Simulation summary

HISS gives C14H16N2Se6 in P-1 (under 4 GPa) a calculated E_gap of 1.54 eV.

optB88-vdW gives Pd2CuSn in Fm-3m (under 4 GPa) a calculated E_gap of 0.00 eV.

GGA-PBEsol predicts that ZnIn2PbAs4 in I-42m has a calculated E_gap of 0.00 eV.

GW (G0W0 from PBE) gives elemental antimony (Sb) in Im-3m (under 2 GPa) a calculated E_gap of 0.00 eV. In experiments on Sb (amorphous) at ambient pressure, the band gap is 0.1 eV.

HSE06 hybrid DFT predicts that SrRuFeO6 in P-31c (-1.5% (0001) biaxial strain) has a calculated E_gap of 1.81 eV.

evGW@r2SCAN gives C8H6Se2 in P21/c (using the C8H6S2 cell parameters) a calculated E_gap of 4.27 eV.

HSE06+D3 predicts that TeAsI in P21/m (-1.2% (100) biaxial strain) has a calculated E_gap of 1.30 eV.

HSE06 hybrid DFT gives Fe4ZnGa3 in R-3m (uniaxial [1-100] strain of -0.8%) a calculated E_gap of 0.00 eV.

r2SCAN meta-GGA gives YAuSnS3 in Cmcm a calculated E_gap of 1.06 eV.

BEEF-vdW gives SnSeO5 in C2/c (under 6 GPa) a calculated E_gap of 2.18 eV.

HSE06 hybrid DFT predicts that Co4AgAl5 in P4/mmm has a calculated E_gap of 0.00 eV.

HSE06 hybrid DFT gives BaCu2SnS4 in I222 (at 1 GPa) a calculated E_gap of 1.94 eV. When BaCu2SnS4 (trigonal, P31) at ambient pressure is measured, the band gap is 1.96 eV.

HSE06 hybrid DFT predicts that PbCd2SeTe2 in P3m1 (under 2 GPa) has a calculated E_gap of 1.09 eV.

HSE06 hybrid DFT gives Y2CoPdC in P4/mmm (-1% (001) biaxial strain) a calculated E_gap of 0.00 eV.

LAK gives r-TiAl2 (-0.75% (001) biaxial strain) a calculated E_gap of 0.00 eV.

r2SCAN meta-GGA predicts that ScSe2 in Pma2 (using the LaSe2 cell parameters) (remark: doubtful: the gap is so narrow that the bands may be crossed or inverted) has a calculated E_gap of 0.09 eV.

HSE06 hybrid DFT predicts that titanium(IV) carbide (TiC) in P-6m2 (using the MoC cell parameters) has a calculated E_gap of 0.00 eV.

r2SCAN50 predicts that ZrSn2S6 in P-31m (P-31m ordered phase, 33% dissimilar pairs) has a calculated E_gap of 4.05 eV.

SCAN gives TaSn2SSe5 in P3m1 (under biaxial strain of -2.25% in the (0001) plane, other dimensions fixed) a calculated E_gap of 0.00 eV.

HSE06 hybrid DFT gives Mn4SnC2As in P-6m2 (using the Mn4GeC2As cell parameters) a calculated E_gap of 0.00 eV.

r2SCAN meta-GGA gives Ru2CuAl6 in C2/m (uniaxial [100] strain of -1.2%) a calculated E_gap of 0.00 eV.

r2SCAN0 predicts that CsAgBr2Cl in I4/mmm (remark: doubtful) has a calculated E_gap of 0.28 eV.

HSE06 hybrid DFT predicts that Ti2Ag in I4/mmm (-1.5% uniaxial strain along [001]) has a calculated E_gap of 0.00 eV.

WC gives CaPbHgO2Cl2 in Cm a calculated E_gap of 2.70 eV.